Sr2Pd2Al in Fdd2, Sr migration by the vacancy mechanism, path: the easiest that leads in all three directions / r2SCAN on a learned potential's paths / energy barrier for 3D migration: 0.51 eV
β-CdP2 in P43212, Cd migration by the vacancy mechanism, charge: 2, path: the easiest that leads in all three directions / r2SCAN on a learned potential's paths / energy barrier for 3D migration: 1.34 eV
MgZn3O4 in Pmn21, Mg migration by the interstitial mechanism, charge: 2, path: the easiest that leads in all three directions / r2SCAN on a learned potential's paths / energy barrier for 3D migration: 1.06 eV
rutile magnesium fluoride in P4_2/mnm, F_i diffusion, ion charge: -1, path: the easiest that leads in all three directions / r2SCAN on a learned potential's paths / energy barrier for 3D migration: 0.01 eV
CeOs2B2 in Fddd, B vacancy hopping, path: the easiest that leads in all three directions / r2SCAN on a learned potential's paths / energy barrier for 3D migration: 4.00 eV
K3NaPu2O6 in C2/c, O vacancy hopping, ion charge: -2, path: the easiest that leads in all three directions / r2SCAN on a learned potential's paths / energy barrier for 3D migration: 2.75 eV
dihafnium sulfide in P6_3/mmc, S_i diffusion, path: the easiest that leads in all three directions / r2SCAN on a learned potential's paths / energy barrier for 3D migration: 4.18 eV
β-NaFeO2-type zinc germanium nitride, Zn_i diffusion, ion charge: 2, path: the easiest that leads in all three directions / r2SCAN on a learned potential's paths / energy barrier for 3D migration: 0.28 eV
Sc2S3 in Fddd, S migration by the vacancy mechanism, charge: -2, path: the easiest that leads in all three directions / r2SCAN on a learned potential's paths / energy barrier for 3D migration: 1.99 eV
ilmenite-type CuVO3 in R-3, Cu vacancy hopping, ion charge: 1, path: the easiest that leads in all three directions / r2SCAN on a learned potential's paths / energy barrier for 3D migration: 0.70 eV
wurtzite CdSe in P63mc, Cd migration by the interstitial mechanism, charge: 2, path: the easiest that leads in all three directions / r2SCAN+rVV10 on a learned potential's paths / energy barrier for 3D migration: 0.38 eV
La4Cu3Bi8 in P-4m2, La vacancy hopping, path: the easiest that leads in all three directions / r2SCAN+rVV10 on a learned potential's paths / energy barrier for 3D migration: 4.45 eV
Zr2Ni12P7 in P-6, Ni_i diffusion, path: the easiest that leads in all three directions / r2SCAN on a learned potential's paths / energy barrier for 3D migration: 3.05 eV
BaRu2Al9 in P6/mmm, Al migration by the interstitial mechanism, path: the easiest that leads in all three directions / r2SCAN on a learned potential's paths / energy barrier for 3D migration: 1.10 eV
2H-YCuO2 in P63/mmc, Cu migration by the interstitial mechanism, charge: 1, path: the easiest that leads in all three directions / r2SCAN on a learned potential's paths / energy barrier for 3D migration: 3.96 eV
BaCuScTe2Se in Cmcm, Cu_i diffusion, ion charge: 1, path: the easiest that leads in all three directions / r2SCAN+rVV10 on a learned potential's paths / energy barrier for 3D migration: 1.21 eV
platinum digermanide in Pnnm, Ge_i diffusion, path: the easiest that leads in all three directions / r2SCAN on a learned potential's paths / energy barrier for 3D migration: 0.41 eV
Ca3(BH4)3(BO3) in Cmc21, Ca migration by the vacancy mechanism, charge: 2, path: the easiest that leads in all three directions / r2SCAN on a learned potential's paths / energy barrier for 3D migration: 1.80 eV
BaSn5 in P6/mmm, Sn vacancy hopping, path: the easiest that leads in all three directions / r2SCAN on a learned potential's paths / energy barrier for 3D migration: 1.09 eV
Ca3Ni8Cu in R-3m, Ni_i diffusion, path: the easiest that leads in all three directions / r2SCAN on a learned potential's paths / energy barrier for 3D migration: 0.56 eV